Computed values

- ditantalum nitride in #162, sodium dopant on a tantalum site: r²SCAN Bader charge of Na 0.78 e, magnetic moment of Na 0 μB, relaxation volume 1.1 Å³, shortest Na-N distance 2.22 Å
- interstitial Na in amorphous GeS2, charge q = +1, average of all cells: r²SCAN (remark: a learned potential made the glass; the guest binds to a flaw of the glass in some cells) Bader charge of Na (at the start of migration) 0.88 e, net spin moment (at the start of migration) 0.0 μB, distance from Na to its nearest atom (at the start of migration) 2.75 Å, strain energy of the glass (at the start of migration) -0.01 eV